Simulation summary

| Crystal | Symmetry | System | Functional | Cell volume per atom [A^3/atom] |
|---|---|---|---|---|
| YSc2InN | P4/mmm | +3% (100) biaxial strain | r2SCAN | 20 |
| ordered Mg0.2Zn0.8O | Immm | -1% (001) biaxial strain | PBEsol | 10 |
| ordered Mg0.5Zn0.5Pt3 | Fm-3m | -2.4% (111) biaxial strain | r2SCAN | 15 |
| Ge3Si4C3 | Cm | P = 16 GPa | GFN1-xTB (tight binding) | 14 |
| DyRu2BP | Cmcm | -1.5% (001) biaxial strain | MACE-MPA-0 (machine-learned potential) | 15 |
| Cd3SSe2 | P3m1 | - | SevenNet-l3i5+D3(BJ) (machine-learned potential) | 28 |
| Pb2NbTaO6 | P4/mmm | at 12 GPa | r2SCAN | 13 |
| Ge3PO4F3 | R3 | - | optPBE-vdW | 16 |